DFT results

With r²SCAN, we obtain for F6KNaPd (#149) a ΔE_f of -2.3 eV per atom.
With r²SCAN, we obtain for Ti8VSb2 (Immm) a ΔE_f of -0.2 eV per atom.
With r²SCAN, we obtain for ScZrPtCu (F-43m) a ΔE_f of -0.7 eV per atom.
With r²SCAN, we obtain for Fe2Pd8Cu (C2/m) a ΔE_f of -0.1 eV per atom.